Simulation summary

Compound; Symmetry; System; Functional; Remark; Result
ferroelectric lithium niobate; -; Pb substitutional on Li (Pb_Li); DD-RSH-CAM; spin-orbit coupling matters here, and is left out; "ε(+3/+1) − E_v 3.39 eV; E_c − ε(+3/+1) 2.80 eV"
monoclinic hafnia; P21/c; F–In complex (F_O–In_Hf), in its lowest form at each charge; HSE06; "its two charges lie on unlike sites or axes; not checked against measurements"; "ε(0/−2) − E_v 5.26 eV; ∂(ε(0/-2) − E_VBM)/∂P 14 meV/GPa; rate of change with pressure of E_C − E_T for the (0/-2) level -14 meV/GPa"
θ-aluminum oxide; C2/m; Al-site vacancy (V_Al), on the Al site with 4 O neighbours at a mean 1.77 Å, net spin 2 μB at charge -1 and 1 μB at charge -2, in a metastable form at charge -1; HSE06; -; "ε(−1/−2) − E_v 1.56 eV; E_c − ε(−1/−2) 5.01 eV"
4H-SiC; P63mc; As on Si's site next to a vacancy of Si, in its lowest form at each charge; r²SCAN; "its two charges lie on unlike sites or axes; not checked against measurements"; "ε(−2/−3) − E_v 2.45 eV; ∂(ε(-2/-3) − E_VBM)/∂P 8 meV/GPa; rate of change with pressure of E_C − E_T for the (-2/-3) level -6 meV/GPa"
interstitial Mo in a-SiN:H with 20 at.% H; -; mean over cells' lowest sites; r2SCAN+rVV10 on r2SCAN geometries; "not checked against measurements; the glass is a bond-switching model; the guest binds to a flaw of the glass in some cells"; ε(+3/+1) − E_v 0.46 eV
rhombohedral BaTiO3; R3m; Pd on Ti's site; HSE06; "less sure for a partly filled d or f shell; a lower state may be missing; the host's gap is unsure"; "ε(−2/−3) − E_v 3.36 eV; E_c − ε(−2/−3) 0.80 eV"
β-silicon nitride; -; C–C complex (C_Si–C_Si), net spin 1 μB at charge +1 and 0 μB at charge 0, in a metastable form at charge +1; r²SCAN; "the pair isn't bound at some charges; this method missed its lab check"; "ε(+1/0) − E_v 0.14 eV; E_c − ε(+1/0) 4.85 eV"
diamond cubic silicon; -; S–Te complex (S_Si–Te_Si), net spin 0 μB at charge +2 and 1 μB at charge +1; DD-r2SCAN; -; "ε(+2/+1) − E_v 0.74 eV; E_c − ε(+2/+1) 0.41 eV"
C; Fd-3m; Ge on C's site next to N on C's site, in its lowest form at each charge; r²SCAN; -; "ε(0/−1) − E_v 3.83 eV; ∂(ε(0/-1) − E_VBM)/∂P 4 meV/GPa; rate of change with pressure of E_C − E_T for the (0/-1) level 1 meV/GPa"
ordered Hf0.5Zr0.5O2; Pc; C substitutional on O (C_O), on the O site with 1 Hf + 2 Zr neighbours at a mean 2.11 Å, net spin 1 μB at charge +1 and 0 μB at charge 0, in a metastable form at charge +1; r²SCAN; "one charge is never the lowest (negative U); this method missed its lab check"; "ε(+1/0) − E_v 2.25 eV; E_c − ε(+1/0) 2.21 eV"
tetragonal zirconium silicate (ZrSiO4); I41/amd; In substitutional on Si (In_Si); HSE06; "the carriers may be the host's own; a charge may not be stable; the host's gap may be too narrow; not checked against measurements"; "ε(−1/−3) − E_v 5.98 eV; E_c − ε(−1/−3) 0.48 eV"
CuAu-I ordered In0.5Ga0.5As; -; Pd substitutional on Ga (Pd_Ga), an ordered alloy, in its lowest form at each charge; r²SCAN; "the spin is unsure; not checked against measurements"; "ε(0/−1) − E_v 0.27 eV; ∂(ε(0/-1) − E_VBM)/∂P -1 meV/GPa; rate of change with pressure of E_C − E_T for the (0/-1) level 97 meV/GPa"